InRuLa (No. 189) by HSE06 hybrid DFT (remark: doubtful: it includes the strain energy of another functional's geometry) => formation energy -0.4 eV/atom
Zr$_{4}$AsSe$_{5}$ (No. 12) by SevenNet-0 (machine-learned potential) => formation energy -1.3 eV/atom
Cr3NAs (I4/mcm) by HSE06 hybrid DFT (remark: doubtful) => formation energy 0.1 eV/atom
Ir4CuAl5 (P4/mmm) by PET-MAD-S 1.6 (machine-learned potential) => formation energy -0.9 eV/atom
AlCuSeTe (No. 9) by r2SCAN meta-GGA => formation energy -0.6 eV/atom
Sn$_{3}$AsTe$_{2}$ (No. 12) by DFT (PBEsol) (remark: doubtful: it relaxed to a cell whose proportions differ from the given one's by over 8%) => formation energy -0.2 eV/atom
ScY$_{3}$Si$_{6}$Ge$_{6}$ (No. 8) by r²SCAN+SOC (remark: doubtful: it includes the strain energy of another functional's geometry) => formation energy -0.4 eV/atom
Ta$_{2}$CSeTe (No. 156), free-standing 2D crystal, 1-layer slab by PET-OMAD-S (machine-learned potential) (remark: doubtful: it includes the strain energy of another functional's geometry) => formation energy -0.7 eV/atom